Calculated properties

CoIrSc2 (Fm-3m), (110) slab, slab thickness = 11.1 Å / r2SCAN meta-GGA / average nearest-neighbour interatomic distance 2.711 Å / separation of the film's two opposite outermost atomic planes 9.071 Å / min. internuclear distance 2.644 Å
CoCu2Ru (P4/mmm), (110) slab, slab thickness = 3.5 Å / GGA-PBEsol / average nearest-neighbour interatomic distance 2.356 Å / separation of the film's two opposite outermost atomic planes 1.781 Å / min. internuclear distance 2.258 Å
Ba3Zn4Ge2 (C2/m), (010) surface, 6.6 Å film / r2SCAN meta-GGA / average nearest-neighbour interatomic distance 2.759 Å / separation of the film's two opposite outermost atomic planes 4.949 Å / min. internuclear distance 2.418 Å
AlDy (Pm-3m), (110) slab, slab thickness = 10.1 Å / GGA-PBEsol / average nearest-neighbour interatomic distance 3.078 Å / separation of the film's two opposite outermost atomic planes 8.177 Å / min. internuclear distance 3.065 Å
LaRhGe (I41md), (110) surface, 7.6 Å film / r2SCAN meta-GGA / average nearest-neighbour interatomic distance 2.575 Å / separation of the film's two opposite outermost atomic planes 6.087 Å / min. internuclear distance 2.384 Å
AgMg2Ni (P4/mmm), (110) slab, slab thickness = 19.5 Å / r2SCAN meta-GGA / average nearest-neighbour interatomic distance 2.660 Å / separation of the film's two opposite outermost atomic planes 17.64 Å / min. internuclear distance 2.471 Å
Ta2MoCo (P4/mmm), (110) surface, 8.9 Å film / r2SCAN meta-GGA / average nearest-neighbour interatomic distance 2.589 Å / separation of the film's two opposite outermost atomic planes 6.696 Å / min. internuclear distance 2.449 Å
CsBiN (C2/m), (010) surface, 8.1 Å film / r2SCAN meta-GGA / average nearest-neighbour interatomic distance 2.484 Å / separation of the film's two opposite outermost atomic planes 5.794 Å / min. internuclear distance 1.108 Å